{"formula": "cubic CdF2", "xc": "GW (G0W0@PBE)", "theoretical energy band gap [eV]": 5.14, "experiment": "band gap 8.0 eV (approximate)"}
{"formula": "HgCdSTe", "sg": "P-4m2", "xc": "PBE+D3(BJ)", "theoretical energy band gap [eV]": 0.00}
{"formula": "InAlO3", "sg": "R3m", "xc": "DFT (PBE)", "theoretical energy band gap [eV]": 0.88}
{"formula": "half-Heusler TiPtGe", "case": "+1.6% biaxial strain parallel to (001)", "xc": "GW (G0W0@PBEsol)", "theoretical energy band gap [eV]": 1.14}
{"formula": "Ca2LaCP", "sg": "P4mm", "case": "+0.75% biaxial strain parallel to (001)", "xc": "LAK", "remark": "doubtful: the gap is so narrow that the bands may be crossed or inverted", "theoretical energy band gap [eV]": 0.11}
{"formula": "spinel Cd2SnO4", "xc": "DFT (PBE)", "remark": "doubtful: the gap is so narrow that the bands may be crossed or inverted", "theoretical energy band gap [eV]": 0.13}
{"formula": "ZrHfO4", "sg": "P-4m2", "case": "+2% biaxial strain parallel to (001)", "xc": "rev-vdW-DF2", "theoretical energy band gap [eV]": 3.85}
{"formula": "alpha-AlPO4", "case": "+1.6% biaxial strain parallel to (0001)", "xc": "DFT (PBEsol)", "theoretical energy band gap [eV]": 5.58, "experiment": "unstrained AlPO4 (phase not stated): optical gap 8.1 eV"}
{"formula": "Ba4AlFeNb2O12", "sg": "Amm2", "case": "+4.5% strain along the [010] axis, no transverse cell relaxation", "xc": "HSE06 hybrid DFT", "theoretical energy band gap [eV]": 2.06}
{"formula": "In5GaAs5Sb", "sg": "P3m1", "xc": "DFT (PBEsol)", "theoretical energy band gap [eV]": 0.00}
{"formula": "LaSnAlTiO6", "sg": "F-43m", "xc": "r2SCAN meta-GGA", "theoretical energy band gap [eV]": 2.21}
{"formula": "Ga3AlP4", "sg": "Amm2", "case": "+1.5% biaxial strain in the (001) plane, other dimensions held", "xc": "GW (G0W0@PBE)", "theoretical energy band gap [eV]": 2.06}
{"formula": "InVO3", "sg": "R3c", "case": "uniaxial [0001] strain of -3.6%", "xc": "revPBE", "theoretical energy band gap [eV]": 0.00}
{"formula": "SnSi3CGe3", "sg": "Pmm2", "case": "-3.6% biaxial strain in the (001) plane", "xc": "rSCAN", "theoretical energy band gap [eV]": 0.00}
{"formula": "Co3NiSiSn", "sg": "P3m1", "xc": "DFT-LDA", "theoretical energy band gap [eV]": 0.00}
{"formula": "YBiIn2O6", "sg": "P-3m1", "case": "(0001) plane strained biaxially by +4.5%, remaining dimensions unchanged", "xc": "mBJ", "theoretical energy band gap [eV]": 2.49}